Simulation summary

We ran HSE06 ΔSCF on r2SCAN geometries on a complex of carbon replacing oxygen and barium replacing hafnium in monoclinic hafnium oxide (#14) (charge +2, on the O site with 3 Hf at 2.04 to 2.14 Å, atom: Hf with 6 O at 2.06 to 2.22 Å and 1 C at 2.39 Å, 2.3 Å from the defect) (remark: such values missed their lab check, which had only other elements; the frozen core may make Hf's shifts 10 to 20% too large) and found that its core-level Hf 4f binding-energy shift (relative to the perfect crystal) is 0.44 eV.
We ran HSE06 ΔSCF on a Hf atom (bonded to 6 O at 2.02 to 2.23 Å; 5.7 Å from the defect's centre; 4.8 Å into the amorphous Hf0.5Zr0.5O2 from the SiO2/Hf0.5Zr0.5O2 interface nearest the channel's upper face) at interstitial H (charge +1; 1.4 Å into the amorphous Hf0.5Zr0.5O2 from the SiO2/Hf0.5Zr0.5O2 interface nearest the channel's lower face) in a stack of Hf0.5Zr0.5O2/SiO2 on Si(001) (remark: atoms' shifts narrowly missed their lab check; one small model of the interface; a final state kept from drawing electrons into an empty level; the frozen core made Hf's shifts 21% too large in test molecules) and found that its core-level Hf 4f binding-energy shift (relative to the mean line inside the amorphous Hf0.5Zr0.5O2 without the defect) is 0.24 eV.
When a Hf atom (bonded to 5 O at 1.96 to 2.40 Å; 1.8 Å from the defect's centre; 1.3 Å into the monoclinic HfO2 from the interface) at an O vacancy (charge -2; 2.5 Å into the monoclinic HfO2 from the interface) in a stack of amorphous SiO$_2$ with a monoclinic HfO$_2$(001) overlayer is calculated with r2SCAN ΔSCF on HSE06 geometries (remark: atoms' shifts narrowly missed their lab check; one small model of the interface; the frozen core made Hf's shifts 21% too large in test molecules), the core-level Hf 4f binding-energy shift (relative to the same atom without the defect) is -2.48 eV.
When a Hf atom (bonded to 6 O at 2.06 to 2.42 Å; 2.1 Å from the defect's centre; 6.8 Å into the amorphous HfO2 from the interface) at an O vacancy (charge 0; 5.3 Å into the amorphous HfO2 from the interface) in a stack of Si(001) with an overlayer of HfO$_2$ is calculated with r2SCAN ΔSCF on HSE06 geometries (remark: atoms' shifts narrowly missed their lab check; one small model of the interface; the frozen core made Hf's shifts 21% too large in test molecules), the core-level Hf 4f binding-energy shift (relative to the same atom without the defect) is -0.51 eV.
When a Hf atom (bonded to 6 O at 2.01 to 2.23 Å; 2.1 Å from the defect's centre; 3.1 Å into the orthorhombic Hf0.5Zr0.5O2 from the electrode's outer plane that the polarization points away from) at an O vacancy (1.4 Å outside the electrode's outer plane that the polarization points away from) in a stack of W(001)/o-Hf$_{0.5}$Zr$_{0.5}$O$_2$/W(001) capacitor with an excess of 6.0 O/nm² is calculated with r2SCAN ΔSCF (remark: atoms' shifts narrowly missed their lab check; one small model of the interface; the stack has a lower, rebuilt form; atoms move off their sites; the defect has rebonded away from its first site; the frozen core made Hf's shifts 21% too large in test molecules), the core-level Hf 4f binding-energy shift (relative to the same atom without the defect) is -0.22 eV.
When a Hf atom (bonded to 6 O at 1.98 to 2.34 Å; 2.3 Å from the defect's centre; 0.8 Å into the amorphous HfO2 from the interface) at an O vacancy (charge 0; 1.9 Å into the amorphous HfO2 from the interface) in a stack of HfO$_2$ on InGaZnO$_4$ (both amorphous) is calculated with PBEsol ΔSCF on HSE06 geometries (remark: atoms' shifts narrowly missed their lab check; one small model of the interface; includes a wider rearrangement of the stack; atoms move off their sites; the carrier is trapped on other atoms nearby; the frozen core made Hf's shifts 21% too large in test molecules), the core-level Hf 4f binding-energy shift (relative to the mean line inside the amorphous HfO2 without the defect) is -0.39 eV, the initial-state part of the Hf 4f shift (relative to the mean line inside the amorphous HfO2 without the defect) is -0.39 eV and the final-state (screening) part of the Hf 4f shift (relative to the mean line inside the amorphous HfO2 without the defect) is 0.00 eV.
We ran HSE06 ΔSCF on a Hf atom (bonded to 6 O at 1.97 to 2.20 Å; 4.9 Å into the amorphous HfO2 from the SiO2/HfO2 interface nearest the channel's upper face) in a stack of HfO2/SiO2 on Si0.5Ge0.5(001) strained to Si (remark: atoms' shifts narrowly missed their lab check; one small model of the interface; the alloy is an ordered stand-in; a final state kept from drawing electrons into an empty level; the frozen core made Hf's shifts 21% too large in test molecules) and found that its core-level Hf 4f binding-energy shift (relative to the mean line inside the amorphous HfO2) is 0.07 eV.
We ran r2SCAN ΔSCF on HSE06 geometries on a Hf atom (bonded to 5 O at 1.94 to 2.16 Å; 2.3 Å from the defect's centre; 1.1 Å into the orthorhombic Hf0.5Zr0.5O2 from the interface) at an O vacancy (charge 0; 0.6 Å into the amorphous SiO2 from the interface) in a stack of orthorhombic Hf$_{0.5}$Zr$_{0.5}$O$_2$(100)/amorphous SiO$_2$ stack (remark: atoms' shifts narrowly missed their lab check; one small model of the interface; the alloy is an ordered stand-in; includes a wider rearrangement of the stack; the frozen core made Hf's shifts 21% too large in test molecules) and found that its core-level Hf 4f binding-energy shift (relative to the mean line inside the orthorhombic Hf0.5Zr0.5O2 without the defect) is 0.08 eV.
We ran PBEsol ΔSCF on r2SCAN geometries on a Hf atom (bonded to 5 O at 2.03 to 2.17 Å and 1 F at 2.15 Å; bonded to the added F; 3.0 Å into the orthorhombic Hf0.5Zr0.5O2 from the electrode's outer plane that the polarization points towards) at interstitial F (2.4 Å into the orthorhombic Hf0.5Zr0.5O2 from the electrode's outer plane that the polarization points towards) in a stack of orthorhombic Hf0.5Zr0.5O2 between TiN(111) electrodes with 5.6 more O per nm² (remark: atoms' shifts narrowly missed their lab check; one small model of the interface; the oxide has a head-to-head domain wall; without the defect, a final state screened by an electron from the metal, up to 1 eV under the poorly screened one; a final state screened by an electron from the metal, up to 1 eV under the poorly screened one; the frozen core made Hf's shifts 21% too large in test molecules) and found that its core-level Hf 4f binding-energy shift (relative to the same atom without the defect) is -0.01 eV, its initial-state part of the Hf 4f shift (relative to the same atom without the defect) is -0.20 eV and its final-state (screening) part of the Hf 4f shift (relative to the same atom without the defect) is 0.19 eV.
We ran HSE06 ΔSCF on HSE06+D3(BJ) geometries on a Hf atom (bonded to 4 O at 1.94 to 2.16 Å, 1 H at 2.17 Å and 1 Se at 3.26 Å; bonded to the added H; 1.5 Å into the amorphous HfO2 from the interface) at an O vacancy with added H (charge +1; 1.9 Å into the amorphous HfO2 from the interface) in a stack of a-HfO$_2$ on monolayer WSe$_2$ (remark: atoms' shifts narrowly missed their lab check; one small model of the interface; the frozen core made Hf's shifts 21% too large in test molecules) and found that its core-level Hf 4f binding-energy shift (relative to the same atom without the defect) is 0.35 eV.
When a Hf atom (bonded to 1 H at 1.98 Å and 6 O at 2.06 to 2.29 Å; bonded to the added H; 2.7 Å into the monoclinic HfO2(010) from the electrode's outer plane) at interstitial H (1.6 Å into the monoclinic HfO2(010) from the electrode's outer plane) in a stack of (010)-oriented monoclinic HfO$_2$ between (110)-oriented molybdenum electrodes with an additional 5.6 oxygen atoms per square nanometre is calculated with PBEsol ΔSCF on r2SCAN geometries (remark: atoms' shifts narrowly missed their lab check; one small model of the interface; without the defect, a final state screened by an electron from the metal, up to 1 eV under the poorly screened one; the frozen core made Hf's shifts 21% too large in test molecules), the core-level Hf 4f binding-energy shift (relative to the same atom without the defect) is -0.22 eV, the initial-state part of the Hf 4f shift (relative to the same atom without the defect) is -0.29 eV and the final-state (screening) part of the Hf 4f shift (relative to the same atom without the defect) is 0.07 eV.
When a Hf atom (bonded to 6 O at 2.05 to 2.14 Å; 2.3 Å from the defect's centre; 1.2 Å into the amorphous HfO2 from the interface) at an O vacancy (charge +2; 0.7 Å into the amorphous In3GaZn2O8 from the interface) in a stack of HfO$_2$ on In$_3$GaZn$_2$O$_8$ (both amorphous) is calculated with HSE06 ΔSCF (remark: atoms' shifts narrowly missed their lab check; one small model of the interface; the frozen core made Hf's shifts 21% too large in test molecules), the core-level Hf 4f binding-energy shift (relative to the same atom without the defect) is 0.51 eV.
When a Hf atom (bonded to 5 O at 1.99 to 2.16 Å; 2.4 Å from the defect's centre; 0.4 Å into the amorphous HfO2 from the interface) at an O vacancy (charge +2; 0.6 Å into the amorphous InGaZn4O7 from the interface) in a stack of HfO$_2$ on InGaZn$_4$O$_7$ (both amorphous) is calculated with r2SCAN ΔSCF on HSE06 geometries (remark: atoms' shifts narrowly missed their lab check; one small model of the interface; includes a wider rearrangement of the stack; the frozen core made Hf's shifts 21% too large in test molecules), the core-level Hf 4f binding-energy shift (relative to the same atom without the defect) is 0.40 eV.
We ran PBEsol ΔSCF on HSE06+D3(BJ) geometries on a Hf atom (bonded to 5 O at 1.92 to 2.19 Å; 2.5 Å from the defect's centre; 6.7 Å into the amorphous HfO2 from the interface) at an O vacancy (charge +2; 5.2 Å into the amorphous HfO2 from the interface) in a stack of a-HfO$_2$ on monolayer WS$_2$ (remark: atoms' shifts narrowly missed their lab check; one small model of the interface; includes a wider rearrangement of the stack; the frozen core made Hf's shifts 21% too large in test molecules) and found that its core-level Hf 4f binding-energy shift (relative to the mean line inside the amorphous HfO2 without the defect) is 0.70 eV, its initial-state part of the Hf 4f shift (relative to the mean line inside the amorphous HfO2 without the defect) is 0.67 eV and its final-state (screening) part of the Hf 4f shift (relative to the mean line inside the amorphous HfO2 without the defect) is 0.03 eV.